DFT results

## gas-phase reaction BiCl2(SMe) → BiCl2 + SMe
a collision-limit estimate on r²SCAN-D4//PBE0-D3(BJ) results
remark: not checked against measurements
log10 of an upper bound on the high-pressure rate constant in s⁻¹ (200 °C): -4.9
log10 of an upper bound on the high-pressure rate constant in s⁻¹ (300 °C): -0.8
log10 of an upper bound on the high-pressure rate constant in s⁻¹ (400 °C): 2.1

## gas-phase reaction Ru(acac)3 → Ru(acac)2 + acac, acac: acetylacetonato
a collision-limit estimate on ωB97M-V//PBE0-D3(BJ) results
remark: not checked against measurements
log10 of an upper bound on the high-pressure rate constant in s⁻¹ (200 °C): -12.9
log10 of an upper bound on the high-pressure rate constant in s⁻¹ (300 °C): -6.9
log10 of an upper bound on the high-pressure rate constant in s⁻¹ (400 °C): -2.7

## gas-phase reaction ZnCl(NMe2) → ZnCl + NMe2
a collision-limit estimate on ωB97M(2)//PBE0-D3(BJ) results
remark: not checked against measurements
log10 of an upper bound on the high-pressure rate constant in s⁻¹ (200 °C): -13.0
log10 of an upper bound on the high-pressure rate constant in s⁻¹ (300 °C): -7.5
log10 of an upper bound on the high-pressure rate constant in s⁻¹ (400 °C): -3.6

## gas-phase reaction WO(OH)4 → WO(OH)3 + OH
a collision-limit estimate on CCSD(T)//PBE0-D3(BJ) results
remark: not checked against measurements
log10 of an upper bound on the high-pressure rate constant in s⁻¹ (200 °C): -25.0
log10 of an upper bound on the high-pressure rate constant in s⁻¹ (300 °C): -17.4
log10 of an upper bound on the high-pressure rate constant in s⁻¹ (400 °C): -12.1

## the gas-phase reaction [InMe2Br]2 → 2 InMe2Br
a collision-limit estimate on PBE0-D3(BJ) results
remark: not checked against measurements
log10 of an upper bound on the high-pressure rate constant in s⁻¹ (200 °C): 5.5
log10 of an upper bound on the high-pressure rate constant in s⁻¹ (300 °C): 7.9
log10 of an upper bound on the high-pressure rate constant in s⁻¹ (400 °C): 9.6

## gas-phase reaction [AlCl2(OMe)]2 → 2 AlCl2(OMe)
a collision-limit estimate on ωB97M-V//PBE0-D3(BJ) results
remark: not checked against measurements
log10 of an upper bound on the high-pressure rate constant in s⁻¹ (200 °C): -11.1
log10 of an upper bound on the high-pressure rate constant in s⁻¹ (300 °C): -5.5
log10 of an upper bound on the high-pressure rate constant in s⁻¹ (400 °C): -1.6

## gas-phase reaction Li(OiPr) → Li + OiPr
a collision-limit estimate on CCSD(T)//PBE0-D3(BJ) results
remark: not checked against measurements
log10 of an upper bound on the high-pressure rate constant in s⁻¹ (200 °C): -26.4
log10 of an upper bound on the high-pressure rate constant in s⁻¹ (300 °C): -18.9
log10 of an upper bound on the high-pressure rate constant in s⁻¹ (400 °C): -13.7

## the gas-phase reaction GeH3(OtBu) → GeH3 + OtBu
a collision-limit estimate on CCSD(T)//PBE0-D3(BJ) results
remark: not checked against measurements
log10 of an upper bound on the high-pressure rate constant in s⁻¹ (200 °C): -22.5
log10 of an upper bound on the high-pressure rate constant in s⁻¹ (300 °C): -15.4
log10 of an upper bound on the high-pressure rate constant in s⁻¹ (400 °C): -10.3